Simulation summary

| Compound | System | Method | Remark | Result |
|---|---|---|---|---|
| amorphous gallium-zinc oxide (1:1 Ga:Zn) | Ga atom (bonded to 4 O; 3.78 Å from the defect) at an O vacancy holding one H (charge +1; as H on metal; the missing O was bonded to 2 Ga and 1 Zn; nearest metals Ga at 1.8 Å, Zn at 2.1 Å, Ga at 2.8 Å, Zn at 2.9 Å and Ga at 3.2 Å) | HSE06 on r²SCAN geometries | such values missed their lab check; a learned potential made the glass | NQCC C_Q for Ga-71 -6.4 MHz |
| a free-standing (010) film of 6 cation layers cut from antipolar orthorhombic (Pbca) Hf0.5Zr0.5O2 | indexed on a 10.0 × 5.2 × 5.1 Å cell, Hf and Zr in alternate planes, with 2 × (O replaced by NH) on each face per 51 Å² cell | r²SCAN+rVV10 | the same calculation in HSE06 missed its lab check; sensitive to the arrangement of H; the k-mesh can miss a band edge | ionisation energy I from bulk E_v at the face with higher E_vac 7.89 eV; IP (bulk VBM, lower-vacuum-level side) 7.73 eV |